DFT results

a-InGaZnO4, O atom (bonded to 2 In, 1 Ga and 1 Zn; 3.12 Å from the defect) at an O vacancy holding one H (charge +1; as H on metal; the missing O was bonded to 1 In, 2 Ga and 1 Zn; nearest metals Zn at 2.0 Å, Ga at 2.2 Å, In at 2.3 Å, Zn at 3.3 Å and Ga at 3.4 Å)
functional: r2SCAN
remark: such values missed their lab check; a learned potential made the glass; includes a lasting rearrangement of the glass
¹⁷O C_Q: 2.73 MHz
quadrupole asymmetry parameter η: 0.62